Simulation summary

Q: What does PBEsol on rescaled r2SCAN geometries give for (0001) cleavage through a layer of substitutional Pd on Ru sites in Ru [P6_3/mmc, no. 194] (palladium sheet concentration 3.95/nm², equivalent to 1 in every 4 primitive planar cells, neutral supercell, split at an interlayer distance of 2.13 Å) (remark: the same calculation in r2SCAN missed its lab check)?
A: The change in relaxed work of separation per Pd atom (bulk-to-surface segregation energy, negative if embrittling) is -0.93 eV and the relative shift of the relaxed separation work from the pure-crystal value is -9.6 %.

Q: What does LAK on r2SCAN geometries give for a Zn atom (bonded to 4 O at 1.95 to 2.03 Å) in amorphous indium zinc oxide with an atomic In:Zn ratio of 1:5 (non-defective cell, melt-quench realization 5) (remark: such values missed their lab check; a learned potential made the glass)?
A: The ⁶⁷Zn quadrupole coupling C_Q (eQV_zz/h) is 19.1 MHz.

Task: estimate the r2SCAN+rVV10 on rescaled r2SCAN geometries result for one C atom captured by the Ti monovacancy in Si2Ti [Cmcm, no. 63] (C coordinated by 3 Si and 2 Ti, vacancy formation energy included, C referenced to diamond and removed Ti to elemental Ti) (remark: not checked against measurements).
Answer: E_sol (no ZPE) 4.84 eV

Q: What does r2SCAN molecular dynamics give for the recoil ejection of Br from the surface of pristine Al(111) after an uptake of 3.6 Br atoms nm⁻² (PKA: outermost Br with 1 Br–Al bond to the surface, E_PKA = 3.5 eV, direction: outward normal, cell: 0.83 nm², temperature: 0 K, one trajectory)?
A: The potential energy change at 21.15 fs is 0.59 eV, the potential energy change at 39.6 fs is 1.12 eV, the potential energy change at 66.87 fs is 1.51 eV, the potential energy change at 107.4 fs is 1.70 eV, the potential energy change at 150.17 fs is 2.18 eV and the potential energy change at 193.02 fs is 3.02 eV.

Q: What does rev-vdW-DF2 give for an ordered monolayer of the thiol C4H10S (R-SH → RS* + H*, R = butyl, H* on a surface anion) on bare RuO2(110) (2.55 molecules per nm², 1 per cell) (remark: not checked against measurements; r2SCAN+rVV10's magnetism here may be an artefact; without spin, though the layer may be magnetic)?
A: The monolayer formation energy per molecule from the uncoated substrate and the vapor (negative values favorable) is -2.61 eV and the energy change per unit area on reaction of the gas with the uncoated surface (negative if energy is released) is -6.6 eV/nm².

Task: estimate the r2SCAN+rVV10 result for an isolated Mo adatom on Ag(111) under 3% biaxial tensile strain.
Answer: adatom–Ag bond length (shortest) at the lowest-barrier diffusion transition state 2.76 Å, vertical distance above the clean surface's outermost atom at the saddle of the minimum-barrier hop 2.16 Å, net atomic charge from Bader analysis at the saddle of the easiest hop 0.35 e and magnitude of the adatom's Hirshfeld magnetic moment (spin only) at the easiest hop's transition state 4.65 μB

Task: estimate the DD-r2SCAN + one-dimensional multiphonon theory with HSE06 coupling result for the complex formed by a N vacancy and substitutional Al on the Si site in beta-N4Si3 [P6_3/m, no. 176] (N site, CN = 3 (Si), d_avg = 1.73 Å, M = 0 μB (q = 0), 1 μB (q = -1)) (remark: from an extrapolated curve; such values missed their lab check badly, and real capture can be far faster).
Answer: σn(T = 300 K) for direct multiphonon capture of an electron at a defect of charge 0 8.2e-21 cm²

Task: estimate the DFT-r2SCAN result for diamond (Fd-3m) with Sb on 1.56% of the C sites (2.8×10²¹ cm⁻³) (periodic array of neutral dopants, at the undoped r2SCAN lattice) (remark: the same calculation in HSE06 missed its lab check).
Answer: change in the electron optical mass on including SOC (rigid bands of the undoped host filled with as many electrons) 0.0 %

Q: What does RPBE on r2SCAN geometries give for one impact of a neutral 50 eV Ar atom on Si(100)-(2×1) with F-saturated dimers (1 F on each dimer Si) (θi = 0°, aim point 0.1 Å off the centre of the largest gap between the top atoms, impact parameters 1.89 Å to Si (1.2 Å below the top) and 0.15 Å to Si (2.5 Å below the top), T = 0 K, at the instant of maximum force on the projectile) (remark: not checked against measurements; one trajectory, not a mean)?
A: The E_pot relative to the resting slab plus the isolated projectile is 24.72 eV.

Q: What does harmonic transition-state theory on optB88-vdW//rev-vdW-DF2 give for decomposition of adsorbed CCF2 to adsorbed CF2 and adsorbed atomic carbon on the Rh(100) surface (remark: the same calculation in rev-vdW-DF2 missed its lab check on barriers)?
A: The 200 °C forward rate constant, log10(k/s⁻¹) is 3.2, the 300 °C forward rate constant, log10(k/s⁻¹) is 5.0, the 400 °C forward rate constant, log10(k/s⁻¹) is 6.2 and the base-10 logarithm of the per-site reverse rate constant in s⁻¹ at 300 °C and unit coverages is -0.6.

Task: estimate the rev-vdW-DF2 result for the ALD surface step HI* + Cl* → HCl* + I* on Ir(111) with 7.8 nm⁻² of preadsorbed Cl (simulation cell of 1.03 nm² in the surface plane) (remark: the barrier may be too high, as the path starts above the reactants' lowest state; the search may have missed a lower arrangement of the layer).
Answer: d(I–H) at the transition state for the bond being cleaved 1.80 Å, forming H-Cl bond distance at the TS 1.86 Å, ν‡ (magnitude of the imaginary frequency, fixed slab) 92 1/cm, net Bader charge of the adsorbate at the transition state -0.06 e and ZPVE correction to the forward barrier height -0.04 eV

Q: What does DFT-HSE06 give for interstitial O near the interface of Al2O3 on 4H-SiC(0001) (0.4 Å into the amorphous Al2O3 from interface 2, the C face, (000-1), of 4H-SiC against Al2O3, bonded to 1 C + 2 Si at charge +2, bonded to 1 Al + 1 C at charge -2) (remark: one site in one model; one charge is only metastable; this method missed its lab check)?
A: The ε(+1/0) − E_VBM, 4H-SiC is -0.43 eV, the thermodynamic charge-transition level ε(+1/0) below the conduction-band minimum of 4H-SiC is 3.56 eV, the thermodynamic charge-state transition energy (+1/0) measured from the valence band top of amorphous Al2O3 is 1.98 eV and the depth of the (+1/0) defect level below the conduction band edge of amorphous Al2O3 is 3.46 eV.